[B3LYP-D4/C-PCM with no outer waters] [Y(C5H7O2)(H2O)6]2+ cation in aqueous media, dodecahedral, singlet, ligand bound by 2 carbonyl O; ligand, in any protonation state: acetylacetonate: shortest bond length from Y to the ligand's carbonyl O = 2.262 Å, longest bond length from Y to the ligand's carbonyl O = 2.291 Å, shortest bond length from Y to water = 2.413 Å, longest bond length from Y to water = 2.451 Å